Calculated properties

With ωB97X-D3(BJ), we obtain for the transition state of the gas-phase silylation Ir(acac)(cod) + SiHCl3 → Ir(SiCl3)(cod) + Hacac (singlet path, step 1 of 2; Hacac: acetylacetone (enol), acac: acetylacetonate, cod: 1,5-cyclooctadiene) a H–O distance (bond formed in the reaction) of 2.33 Å and a H-O Mayer bond order (bond formed by the reaction) of 0.00.
With ωB97X-D3(BJ), we obtain for the transition state of the gas-phase protolysis Pt(acac)2 + (CH3)3CNH2 → Pt((CH3)3CNH)(acac) + Hacac (singlet path; Hacac: acetylacetone (enol), acac: acetylacetonate) a distance between the H and O atoms of the bond being made of 0.99 Å and a Mayer bond order of the developing hydrogen–oxygen bond of 0.81.